Compound	Space group	Case	Functional	Remark	Result
Li2HfCl6	R-3	-3% uniaxial strain along [11-20]	HSE06+D3	-	lattice constant a 6.309 angstrom; c lattice constant 18.06 angstrom; calculated density 3.308 g/cm^3; ⟨d_NN⟩ 2.450 angstrom; smallest first-neighbour distance of chlorine 2.431 angstrom; longest Cl–X distance (X = first-shell neighbor) 2.564 angstrom
Mg4Bi2O	I4/mmm	-	HSE06	without LO-TO splitting	highest Γ-point phonon frequency 364 cm⁻¹